| Formula | Symmetry | Theory | Remark | Formation energy from the elements [eV atom⁻¹] |
|---|---|---|---|---|
| nickel copper arsenide (NiCuAs) | P4/nmm | HSE06 | - | -0.2 |
| CdRuF6 | R-3 | SevenNet-l3i5 (machine-learned potential) | - | -1.9 |
| CdInSbSe | R3m | r2SCAN+D3(BJ)-ATM | - | -0.4 |
| LiHBrI | Pm | LDA | doubtful: it includes the strain energy of another functional's geometry | -0.9 |
| intermetallic MoSn2 | I4/mcm | OFR2 | - | 0.0 |
| ordered InSe0.75S0.25 | Pm | SevenNet-0+D3(BJ) (machine-learned potential) | - | -0.5 |
| tantalum tungsten nitride (Ta5WN6) | P-6 | r2SCAN | - | -1.1 |
| intermetallic BaPtTlSn2 | Imm2 | vdW-DF3-opt1 | - | -0.6 |
| YTiIr2Al | I-4m2 | BEEF-vdW | - | -0.9 |
| ScNiCu | Cmcm | HSE06 | doubtful: it includes the strain energy of another functional's geometry | -0.4 |
| intermetallic Ta3Ni | Pm-3n | HSE06 | - | 0.0 |
| B2Al2N3As | Cmm2 | r2SCAN+D4 | - | -0.4 |